bare, unpassivated (100) MgO, surface Mg atom (bonded to 4 O, and to F of the adsorbate; 0.1 Å below the adsorbate-free surface's top heavy atom; one of 2 alike) beside the adsorbed product of the step WF6 → WF5* + F*, adsorption density 0.71 nm⁻²; HSE06 ΔSCF on r²SCAN+rVV10 geometries (remark: its lab check passed, but had no case like this; its calibration, in a metal, may not carry over; the product may have lower forms); core-level Mg 2p3/2 binding energy (from the vacuum level of the adsorbate-free surface, calibrated to one measured line) 54.37 eV
clean Si(100)-p(2×2) surface with asymmetric dimers, Mg atom (in C5H5Mg; bonded to 5 C, and to 2 Si of the surface) of the adsorbed product of the step MgCp2 → Mg(C5H5)* + C5H5*, adsorption density 0.85 nm⁻²; r²SCAN ΔSCF on r²SCAN+rVV10 geometries (remark: its lab check passed, but had no case like this; its calibration, in a metal, may not carry over; the product may have lower forms); core-level Mg 2p3/2 binding energy (from the vacuum level of the adsorbate-free surface, calibrated to one measured line) 55.18 eV
clean Co(0001) surface, Mg atom (bonded to 3 C, and to 3 Co of the surface) of intact adsorbed MgCp2, adsorption density 1.19 nm⁻²; r²SCAN ΔSCF on r²SCAN+rVV10 geometries (remark: its lab check passed, but had no case like this; partly dissociated, with a bond stretched by over 18%; its calibration, in a metal, may not carry over; at best metastable, as a reacted form is lower); core-level Mg 2p3/2 binding energy (from the Fermi level, calibrated to one measured line) 50.14 eV